Calculated properties

* tetragonal (P42/nmc) HfO2 with Y on 6.25% of the cation sites and compensating vacancies on 1.56% of the O sites, clamped to the polar phase's (111) plane at -2% biaxial strain, in its own lowest orientation, one quasi-random Hf30Y2O63 cell: DFT (PBEsol) (remark: the same calculation in r2SCAN+rVV10 missed its lab check; the tetragonal cell is distorted, and is tetragonal only on average) ΔE relative to the polar Pca2_1 film 14.9 meV per formula unit
* monoclinic (P21/c) HfO2 with Er on 6.25% of the cation sites and compensating vacancies on 1.56% of the O sites, clamped to the polar phase's (111) plane at +2% biaxial strain, in its own lowest orientation, one quasi-random Hf30Er2O63 cell: r2SCAN+rVV10 (remark: not checked against measurements) ΔE relative to the polar Pca2_1 film -1.7 meV per formula unit
* t-HfO₂:In (P42/nmc) with 6.25% In on the cation sublattice and 1.56% charge-compensating V_O on the O sublattice, film constrained in plane to the (111) net of the polar phase, biaxially strained by 0%, own lowest-energy orientation, alloy modeled by one Hf₃₀In₂O₆₃ SQS: r2SCAN+rVV10 (remark: this method missed its lab check; the tetragonal cell is distorted, and is tetragonal only on average) ΔE relative to the polar Pca2_1 film 50.4 meV per formula unit
* Hf₀.₅Zr₀.₅O₂ (polar orthorhombic Pca2₁) doped with Lu on 6.25% of the cation sublattice and charge-balanced by vacancies on 1.56% of O sites, film constrained in plane to the (001) net of the polar phase, biaxially strained by 0%, own lowest-energy orientation, alloy modeled by one Hf₁₅Zr₁₅Lu₂O₆₃ SQS: DFT-LDA (remark: not checked against measurements) ΔE relative to the polar Pca2_1 film 0.0 meV per formula unit
* tetragonal (P42/nmc) ZrO2 with Zn on 3.12% of the cation sites and compensating vacancies on 1.56% of the O sites, clamped to the polar phase's (111) plane at -2% biaxial strain, in its own lowest orientation, one quasi-random Zr31ZnO63 cell: r2SCAN+rVV10 (remark: this method missed its lab check) ΔE relative to the polar Pca2_1 film -5.0 meV per formula unit
* antipolar orthorhombic Pbca ZrO₂ with an yttrium cation fraction of 12.5% and a compensating oxygen-vacancy concentration of 3.12% of O sites, film constrained in plane to the (001) net of the polar phase, biaxially strained by +2%, own lowest-energy orientation, alloy modeled by one Zr₂₈Y₄O₆₂ SQS: HSE06 on r2SCAN+rVV10 geometries (remark: not checked against measurements; a more distorted form of the stress-free polar phase is lower) ΔE relative to the polar Pca2_1 film -23.0 meV per formula unit
* antipolar orthorhombic (Pbca) HfO2 with Sr on 6.25% of the cation sites and compensating vacancies on 3.12% of the O sites, clamped to the polar phase's (111) plane at 0% biaxial strain, in its own lowest orientation, one quasi-random Hf30Sr2O62 cell: r2SCAN meta-GGA (remark: not checked against measurements) ΔE relative to the polar Pca2_1 film -23.6 meV per formula unit
* tetragonal (P42/nmc) HfO2 with Y on 12.5% of the cation sites and compensating vacancies on 3.12% of the O sites, clamped to the polar phase's (001) plane at +2% biaxial strain, in its own lowest orientation, one quasi-random Hf28Y4O62 cell: r2SCAN+rVV10 (remark: this method missed its lab check; the tetragonal cell is distorted, and is tetragonal only on average) ΔE relative to the polar Pca2_1 film 2.3 meV per formula unit